With PBEsol ΔSCF on r²SCAN+rVV10 geometries, we obtain for a surface Si atom (bonded to 4 Ni and Si, and to C of the adsorbate; 0.1 Å above the adsorbate-free surface's top heavy atom) beside adsorbed MgCp2 (with a ligand detached from its metal) on bare, unpassivated NiSi(010) (space group No. 62, Pnma setting, b shortest) (at a coverage of 0.89/nm²) (remark: its lab check passed, but had no case like this; the thin slab distorts; the surface is metastable, as it has a lower form; partly dissociated, with a bond stretched by over 18%; at best metastable, as a reacted form is lower) a ΔBE(Si 2p3/2) vs. the substrate peak of 0.03 eV.
With r²SCAN on HSE06 geometries, we obtain for Si-site Mn in zinc-blende silicon carbide (3C polytype, charge 0, spin 3/2, about Cs symmetry, nucleus: Si with 4 C at 1.88 to 1.89 Å, 3.09 Å from the atom with the most spin, mean of 2 alike, the higher in isotropic coupling's size of 2 such) (remark: the isotropic part lacks core polarization) an isotropic ²⁹Si hyperfine parameter A_iso of -12.6 MHz and an anisotropic part b of the silicon-29 hyperfine interaction (where A∥ = a + 2b) of -0.83 MHz.
Calculations on vacancy-mediated migration of Sc in Ti2AlC (P6_3/mmc) (occupying the Al lattice site, associated with a missing Al atom) with DFT (r2SCAN) (remark: not checked against measurements; a structure wasn't relaxed in its final electronic state; activation energies built on it missed their lab check) yield an Em in the (001) plane of 1.00 eV and a highest saddle-point energy for solute jumps, relative to the most stable solute–vacancy pair of 0.82 eV.
With DFT (r2SCAN), we obtain for an O atom (bonded to 2 In and 2 Zn; 2.72 Å from the defect) at an O vacancy holding one H (charge +1; as H on metal; the missing O was bonded to 2 In and 2 Zn; nearest metals Zn at 1.9 Å, In at 2.2 Å, In at 2.3 Å, Zn at 2.7 Å and In at 3.8 Å) in amorphous indium zinc oxide with an atomic In:Zn ratio of 5:1 (remark: not checked against measurements; a learned potential made the glass; without the cell's charged background, about 0.2 eV higher per unit of positive charge; with the core hole its sign may differ) a ΔEB(O 1s, initial state) with respect to the pristine-film O average of 0.40 eV and an O 1s BE shift (initial state only, same atom, defective minus pristine) of 0.42 eV.
With LAK on r²SCAN geometries, we obtain for an In atom (bonded to 6 O at 2.06 to 2.37 Å) (the lower in coupling of 2 such) in amorphous indium gallium oxide with an atomic In:Ga ratio of 2:1 (undefected host, quenched structure no. 4) (remark: such values missed their lab check, which had only other elements; a learned potential made the glass) a C_Q(¹¹⁵In) of -185 MHz.
With r²SCAN+rVV10, we obtain for the reaction O-H* + Ti(OMe)4 → O-Ti(OMe)3* + MeOH (first ligand exchange) on (0001) surface of α-Al2O3, hydroxylated with 15.3 bridging OH per nm² (cell area 1.37 nm²) a newly formed Ti–O bond distance in the final state of 1.91 Å.
With r²SCAN+rVV10, we obtain for Br-covered InP(110) at a coverage of 8.2 Br atoms/nm², starting from the clean surface (1.47 nm² supercell) (remark: a rebuilt layer, which a real surface needn't reach) a q_Br from Bader charge analysis, averaged over added Br with 2 In in the first coordination shell of -0.55 e and a mean bonded Br-In interatomic distance, added Br attached to 2 In of 2.744 Å.
Calculations on an interstitial H atom complexed with Hf-site Ga in ordered Hf0.5Zr0.5O2 (Pc) (polar orthorhombic phase, Hf and Zr in alternate (001) planes, charge +1, spin 1/2, about C1 symmetry, nucleus: Hf with 7 O at 2.02 to 2.23 Å, 2.02 Å from the atom with the most spin) with r²SCAN on HSE06 geometries (remark: a lower, rearranged state exists) yield a ∫(ρ↑ − ρ↓) dV over the atom's Voronoi cell of -0.016 electrons.
With r²SCAN+rVV10, we obtain for the ligand transfer O* + SF4 → O-SF3* + F*, which hands F to a top Cu atom (originally bonded to 3 O) on adsorbate-free CuO(111) (1.39 nm² supercell) (remark: not checked against measurements; r2SCAN+rVV10 distorts this crystal's cell) a reaction energy with the separated reactants as the zero of energy of -1.35 eV.
Calculations on interstitial O in amorphous In-Ga oxide (In:Ga = 1:5) (at a site where it rests at charge 0 as a peroxide ion, with O bonded to Ga at 1.97 Å, Ga at 2.01 Å, and O bonded to Ga at 1.92 Å, Ga at 2.02 Å) with hybrid DFT (HSE06) (remark: a learned potential made the glass; not checked against measurements, and a related check on crystals missed; one site in one model; includes a lasting rearrangement of the glass) yield a (−2/0) transition level above the valence band of 1.58 eV.
Calculations on an interstitial H atom complexed with the O vacancy in cubic scandia (Ia-3) (charge state +1, C1 symmetry) with PBEsol at r²SCAN's lattice (remark: the H fills the vacancy) yield a mean separation of the defect's hydrogen atom from 4 neighbouring scandium atoms of 2.225 Å.
Calculations on a Zn atom (bonded to 4 O; to 5 O without the defect; 3.90 Å from the defect) at interstitial H (charge -1; as H on metal; nearest metals Zn at 1.6 Å, Zn at 1.8 Å, Zn at 2.5 Å, In at 2.9 Å and Zn at 3.3 Å) in amorphous In-Zn oxide (In:Zn = 1:2) with LAK on r²SCAN geometries (remark: such values missed their lab check; a learned potential made the glass; usually not the lowest form at this charge) yield a C_Q(⁶⁷Zn) of 18.6 MHz.